First-principles data

Task: estimate the PBEsol result for Au2Cu4MgZn (C222).
Answer: bulk modulus 139 GPa

Task: estimate the r²SCAN result for Nb substituting for W (site 1 of 5) in W5GeSi9 (I4mm) (10% Nb).
Answer: density of states within about 0.4 eV of the Fermi level 0.163 states/eV per atom

Q: What does LDA give for the (100) surface of Ge2Si2C (Imm2) (7.1 Å film) (remark: doubtful: it includes the strain energy of another functional's geometry)?
A: The surface energy is 1.25 J/m2.

Q: What does HSE06 give for the (100) surface of tetragonal NbSe4 (P4/mcc) (5.9 Å film) (remark: doubtful)?
A: The electron affinity is 4.39 eV.

Task: estimate the rVV10 result for trigonal Hf6Ga2N (P-3m1).
Answer: calculated band gap 0.00 eV

Q: What does TM give for I substituting for Cl (site 1 of 2) in Ag2PbSnCl6 (R3) (1 in 24) (remark: doubtful: it includes the strain energy of another functional's geometry)?
A: The substitution energy is 0.60 eV.

Task: estimate the r²SCAN result for the neutral Zr vacancy (V_Zr) (8-fold site) in tetragonal ScZr3Sn2 (P-4m2) (24-atom cell).
Answer: density of states within about 0.4 eV of the Fermi level 0.831 states/eV per atom

Q: What does HSE06 give for a Sb dopant on a S site (Sb_S) (next to 1 Hg and 3 Zn) in trigonal Cd2HgZn3S6 (P3m1) (1 in 18) (remark: doubtful: the k-mesh, or the interpolation on it, may be too coarse)?
A: The calculated widest gap near the Fermi level is 1.490 eV.

Q: What does r²SCAN+D3(BJ) give for the neutral Sb vacancy (V_Sb) in monoclinic B3PAsSb (Cm) (36-atom cell, from the pure elements) (remark: doubtful: it includes the strain energy of another functional's geometry)?
A: The defect formation energy is 4.53 eV.

Q: What does SOGGA give for the (100) surface of tetragonal Hf2CuIn (I4/mmm) (11.0 Å film)?
A: The density of states within about 0.2 eV of the Fermi level is 0.955 states/eV per atom.

Task: estimate the HSE06 result for monoclinic GeGa4Se7 (Pc).
Answer: calculated widest gap near the Fermi level 2.501 eV and calculated gap between filled and empty levels 2.501 eV

Q: What does PBEsol+D3(BJ) give for a neutral Al vacancy (site 1 of 2) in ZnAl2SnO6 (R3) (40-atom cell)?
A: The net spin moment of the cell is 2.998 μB and the largest spin moment on one atom is 0.268 μB.